Crystal	Case	Functional	Remark	Result
amorphous InGaZnO4 (cooled at 3 K/ps)	O atom (bonded to 1 In and 3 Zn; 3.18 Å from the defect) at interstitial H (charge +1; as a hydroxyl; nearest metals Zn at 2.3 Å, In at 2.7 Å, In at 2.7 Å, In at 2.8 Å and Zn at 3.0 Å)	LAK on r2SCAN geometries	such values missed their lab check; a learned potential made the glass	¹⁷O quadrupolar coupling constant C_Q -2.51 MHz
amorphous InGaZnO_x (In/Ga/Zn molar ratio 4/1/1)	O atom (bonded to 2 Ga and 1 Zn; 3.21 Å from the defect) at interstitial H (charge +1; as a hydroxyl; nearest metals Zn at 2.5 Å, In at 2.6 Å, Ga at 2.6 Å, In at 2.7 Å and In at 3.0 Å)	LAK on r2SCAN geometries	such values missed their lab check; a learned potential made the glass	¹⁷O quadrupolar coupling constant C_Q 3.88 MHz
amorphous InGaZnO_x (In/Ga/Zn molar ratio 2/1/1)	O atom (bonded to 1 In, 1 Ga and 2 Zn at 1.87 to 2.17 Å), defect-free, melt-quenched sample 1	r2SCAN meta-GGA	such values missed their lab check; a learned potential made the glass	¹⁷O quadrupolar coupling constant C_Q 3.15 MHz; quadrupolar asymmetry parameter η_Q 0.83
amorphous In-Ga oxide (In:Ga = 2:1)	O atom (bonded to 2 In and 2 Ga at 1.94 to 2.23 Å), defect-free, quenched sample 2	r2SCAN meta-GGA	such values missed their lab check; a learned potential made the glass; the sign means little, as η is near 1	¹⁷O quadrupolar coupling constant C_Q 1.11 MHz; quadrupolar asymmetry parameter η_Q 0.91
Ga-Zn-O in the amorphous phase (Ga:Zn at. ratio 1:1)	O atom (bonded to 4 Zn; 2.98 Å from the defect) at an O vacancy (charge +2; the missing O was bonded to 2 Ga and 1 Zn; nearest metals Ga at 1.9 Å, Ga at 2.0 Å, Zn at 2.2 Å, Zn at 3.1 Å and Ga at 3.2 Å)	LAK on r2SCAN geometries	such values missed their lab check; a learned potential made the glass	¹⁷O quadrupolar coupling constant C_Q -2.25 MHz
amorphous InGaZnO_x (In/Ga/Zn molar ratio 3/1/2)	O atom (bonded to 3 In and 1 Zn; to 2 In and 1 Zn without the defect; 3.56 Å from the defect) at an O vacancy (charge 0; the missing O was bonded to 3 In and 1 Zn; nearest metals Zn at 1.6 Å, In at 1.9 Å, In at 2.5 Å, In at 2.9 Å and In at 3.1 Å)	LAK on r2SCAN geometries	such values missed their lab check; a learned potential made the glass; it may ionize in a larger cell	¹⁷O quadrupolar coupling constant C_Q 1.94 MHz
In-Zn-O in the amorphous phase (In:Zn at. ratio 1:3)	O atom (bonded to 3 Zn at 1.89 to 1.92 Å), defect-free, melt-quenched sample 1	LAK on r2SCAN geometries	such values missed their lab check; a learned potential made the glass	¹⁷O quadrupolar coupling constant C_Q 3.55 MHz
In-Zn-O in the amorphous phase (In:Zn at. ratio 2:1)	O atom (bonded to 4 In and 1 Zn at 2.09 to 2.51 Å), defect-free, melt-quenched sample 1	r2SCAN meta-GGA	such values missed their lab check; a learned potential made the glass	¹⁷O quadrupolar coupling constant C_Q 1.63 MHz; quadrupolar asymmetry parameter η_Q 0.80